MgZn2SSe2 (I-4m2) / GGA-PBEsol / softest optical mode frequency at q = 0 (negative if unstable) 65.09 1/cm / one-third of the trace of the high-frequency dielectric tensor 6.012 / lattice thermal conductivity (κxx + κyy + κzz)/3 at 300 K 11.28 W/(m·K) / κL perpendicular to c at 300 K 13.07 W/(m·K) / average lattice thermal conductivity of the isotopically pure crystal at 300 K 11.77 W/(m·K) / long-wavelength refractive index n∞ averaged over polarisation directions 2.452
Zr₃Ti₅N₄ (Imm2, orthorhombic) / GGA-PBEsol / bulk modulus K 203 GPa
KAgNaIrH₆ (F4̄3m, cubic) / r²SCAN / highest phonon frequency at q = 0 for the cell used in the calculation 2179 1/cm
Rb3KSe2 (P-4m2) / r²SCAN / directionally averaged hole effective mass (harmonic mean) 2.660 m_e
Na₂Ga₂TeSe₃ (C2, monoclinic) / r²SCAN / volume 28 A^3/atom
BaPbW₂O₈ (I4̄m2, tetragonal) / N12 / bulk modulus K 59 GPa
TiMo7 (P4/mmm), -1% biaxial strain in the (001) plane / PET-OMat-S (machine-learned potential) / volume 16 A^3/atom
Ga2SeS (R3m), +1% uniaxial strain along [1-100], other dimensions held / rVV10 / E_strained − E_unstrained 0.702 meV/atom / uniaxial stress (tension positive) 0.930 GPa